Calculated properties

RPBE predicts that interstitial phosphorus diffusion in cubic Co [Fm-3m] (ferromagnetic, at the highest saddle point along the 3D diffusion path, P coordinated by 6 Co, host Co atoms relaxed off their lattice sites) has a shortest P-Co distance of 1.97 Å, a distance of P from the nearest ideal Co site (a vacated one) of 0.89 Å and a length of P's hop of 2.51 Å.